Crystal; Case; Theory; Remark; Result
Mo (110), bare; "MoCl5 adsorbed on a full inhibitor layer of 1-hexyne (bound by BuCCH → C6H9* + ½ H2; 5.9 per nm²), 1.54 nm² cell, gas at 10 Pa"; transition-state theory on optB88-vdW//r²SCAN+rVV10; "not checked against measurements; the adsorbed precursor is ionized, so this holds only at about one per cell; with estimated vibrations"; log10(equilibrium coverage) of the molecularly adsorbed species at 400 °C, as a fraction of sites and with reactions neglected -5.2
amorphous HfO2 with 6.7 OH per nm²; "H2 adsorbed on a full inhibitor layer of acetylacetone (enol) (bound by Hacac + OH* → C5H7O2* + H2O; 3.3 per nm²), 1.19 nm² cell, gas at 10 Pa"; transition-state theory on r²SCAN+rVV10; "this method missed its lab check on layers' densities and losses; one patch of a glass that a learned potential made"; log10(equilibrium coverage) of the molecularly adsorbed species at 250 °C, as a fraction of sites and with reactions neglected -8.1
Ru (0001), bare; "(cyclopentadienyl)tris(dimethylamido)hafnium adsorbed on a full inhibitor layer of trimethoxy(propyl)silane (bound by Si(nPr)(OMe)3 → SiC6H15O3* + ½ H2; 1.9 per nm²), less one molecule per cell,, 1.57 nm² cell, gas at 10 Pa"; transition-state theory on rev-vdW-DF2//r²SCAN+rVV10; "not checked against measurements; with estimated vibrations"; log10(equilibrium coverage) of the molecularly adsorbed species at 250 °C, as a fraction of sites and with reactions neglected -2.3
amorphous Si3N4 with 4.3 NH2 and 4.3 NH per nm²; "H2 adsorbed on a full inhibitor layer of trichloro(propyl)silane (bound by Si(nPr)Cl3 + H* → SiC3H7Cl2* + HCl; 2.6 per nm²), 1.16 nm² cell, gas at 10 Pa"; transition-state theory on optB88-vdW//r²SCAN+rVV10; "r2SCAN+rVV10 missed its lab check on layers' densities and losses; one patch of a glass that a learned potential made; the slab has a lower form"; log10(equilibrium coverage) of the molecularly adsorbed species at 250 °C, as a fraction of sites and with reactions neglected -7.5
bare W(110); "trimethylaluminium adsorbed on a full inhibitor layer of acetic acid (bound by AcOH → C2H3O2* + ½ H2; 7.4 per nm²), 1.48 nm² cell, gas at 10 Pa"; transition-state theory on rev-vdW-DF2//r²SCAN+rVV10; "not checked against measurements; with estimated vibrations"; log10(equilibrium coverage) of the molecularly adsorbed species at 250 °C, as a fraction of sites and with reactions neglected -4.5
amorphous SiO2 with 4.1 OH/nm²; "diethylzinc adsorbed on a full inhibitor layer of (dimethylamino)trimethylsilane (bound by SiMe3(NMe2) + H* → SiC3H9* + C2H7N; 2.8 per nm²), less one molecule per cell,, 1.45 nm² cell, gas at 10 Pa"; transition-state theory on rev-vdW-DF2//r²SCAN+rVV10; "not checked against measurements; one patch of a glass that a learned potential made; the slab has a lower form; with estimated vibrations"; log10(equilibrium coverage) of the molecularly adsorbed species at 250 °C, as a fraction of sites and with reactions neglected -7.8
Cu (111), bare; "HfI4 adsorbed on a full inhibitor layer of ethanol (bound by EtOH → C2H5O* + ½ H2; 4.7 per nm²), 1.48 nm² cell, gas at 10 Pa"; transition-state theory on r²SCAN+rVV10; "not checked against measurements; with estimated vibrations"; log10(equilibrium coverage) of the molecularly adsorbed species at 250 °C, as a fraction of sites and with reactions neglected -10.5
amorphous Al2O3 with 7.2 OH/nm²; CF3COOH adsorbed, 1.11 nm² cell, gas at 10 Pa; transition-state theory on HSE06-D3(BJ)//r²SCAN+rVV10; "not checked against measurements; one patch of a glass that a learned potential made; the slab has a lower form"; log10(equilibrium coverage) of the molecularly adsorbed species at 250 °C, as a fraction of sites and with reactions neglected -2.0
clean TiN(100); "tricarbonyl(trimethylenemethane)ruthenium adsorbed on a full inhibitor layer of benzotriazole (bound by benzotriazole → C6H4N3* + ½ H2; 5.0 per nm²), 1.78 nm² cell, gas at 10 Pa"; transition-state theory on rev-vdW-DF2//r²SCAN+rVV10; "not checked against measurements; with estimated vibrations"; log10(equilibrium coverage) of the molecularly adsorbed species at 250 °C, as a fraction of sites and with reactions neglected -11.5